Calculated properties

1. SrTi2Nb2O6 [P4/mmm]: r²SCAN lattice constant a 4.078 Å, c lattice constant 8.075 Å
2. Ge5Si7 [Pm], As substituting for Ge (site 1 of 5), 1 in 10: r²SCAN lattice constant a 5.515 Å, lattice constant b 3.927 Å, c lattice constant 11.71 Å, ⟨d⟩ from the doped site to its 4 NNs 2.455 Å, change in cell volume per atom -0.180 %